DFT results

Nb2VS4 [P21/m], (100) surface / r2SCAN / γ_surf: 0.76 J m-2
Sc6WN8 [Fm-3m], (111) surface / LDA / γ_surf: 2.53 J m-2
GdZr3N4 [Pm-3m], (100) surface / r2SCAN / γ_surf: 1.29 J m-2
Cs8I6Pd [I4/mmm], (310) slab / r2SCAN+rVV10 (remark: may be polar) / γ_surf: 0.24 J m-2
CuO5Se2 [C2/c], (100) slab / r2SCAN+U+rVV10 / γ_surf: 0.24 J m-2
MgPtCl4 [Cmmm], (310) surface / r2SCAN (remark: perhaps lowered by a distortion) / γ_surf: 0.03 J m-2
GaNi2Zn [Fm-3m], (111) slab, spin polarization neglected / r2SCAN / γ_surf: 1.78 J m-2
AlFe2 [P-3m1], (01-12) slab / r2SCAN / γ_surf: 2.31 J m-2
CoCrO4Sc [P4_122], (001) slab / r2SCAN (remark: may be polar) / γ_surf: 1.44 J m-2
CdSnSr [P-62m], (11-20) slab / r2SCAN / γ_surf: 0.74 J m-2
AsCuRb2Se4 [I-4], (130) slab / r2SCAN (remark: perhaps lowered by a distortion) / γ_surf: 0.30 J m-2
CuAl2TaN4 [P-3m1], (01-16) surface / r2SCAN / γ_surf: 2.05 J m-2